Computed values

Compound, Symmetry, System, Theory, Result
Cd2Zn2Se3Te, R3m, "(11-20) surface, 4.2 Å film", HSE06, surface formation energy 0.2 J/m2
Pt2NiAg, -, "(11-20) film, about 8 Å thick, with Au for the outermost Ag", HSE12, N(E) within ~0.2 eV of EF 0.209 states/eV per atom; spin polarization around the Fermi energy -23.56 %; largest local spin magnetic moment μ_spin 1.541 Bohr magnetons
LaNi4In6, I-42m, "(001) surface, 14.2 Å film", HISS, N(E) within ~0.2 eV of EF 0.528 states/eV per atom
A15 Nb3Sn, Pm-3n, "Pd substituting for Nb, 1 in 24", HSE06, N(E) within ~0.4 eV of EF 0.727 states/eV per atom